Computed values

triclinic Al2Sn4O11 (space group #2) | r²SCAN+D3(BJ) | volume 12 Å³ per atom
monoclinic Pd2Te2SeS (space group #6) | AM05 | volume 21 Å³ per atom
rhombohedral PbSnTe2 (space group #160) | r²SCAN+rVV10 | volume 34 Å³ per atom
rhombohedral Ga4BAs5 (space group #160) | HSE06 | volume 21 Å³ per atom
orthorhombic Sc2S2Se (space group #71), uniaxial [001] strain of -1% | LDA | volume 21 Å³ per atom
InGa6Sb5As2 (space group R3m) | PBEsol | volume 28 Å³ per atom
orthorhombic HfTa3Si2 (space group #42) | PBEsol | volume 16 Å³ per atom
B3AlP3Sb (space group Cm) | LDA | volume 15 Å³ per atom
orthorhombic MgHfNiPd (space group #35) | SOGGA | volume 16 Å³ per atom
Cu2ZnSnO4 (space group C2/m) | PET-MAD-S 1.6 (machine-learned potential) | volume 12 Å³ per atom
Mg2GaSi (space group Amm2) | HSE06 | volume 19 Å³ per atom
trigonal Sn2P2Te5 (space group #164) | BEEF-vdW | volume 30 Å³ per atom
monoclinic Sc2GaS (space group #12) | MACE-MPA-0 (machine-learned potential) | volume 19 Å³ per atom
ScZrIr2 (space group Fm-3m) | LDA | volume 16 Å³ per atom
trigonal Zn2Al (space group #164) | PBEsol | volume 15 Å³ per atom
orthorhombic La2CuAl (space group #25) | mBEEF | volume 25 Å³ per atom